## bare C54-TiSi2(001), reaction MoCl5 → MoCl4* + Cl* at a full inhibitor layer of aniline (bound by aniline → C6H6N* + H*; 4.5 per nm²), 1.57 nm² cell, gas at 10 Pa
transition-state theory on optB88-vdW//r²SCAN+rVV10 results
remark: not checked against measurements; from a constrained structure, not a true saddle; its electronic state is in doubt; other bonds change too; the adsorbed precursor is ionized, so this holds only at about one per cell; the inhibitors move aside, over an unknown barrier; the slab has a lower form; the top may be a constrained point on the way into the layer; with estimated vibrations
log k (base 10, k in s⁻¹) for the surface reaction from the adsorbed state at 400 °C: -8.6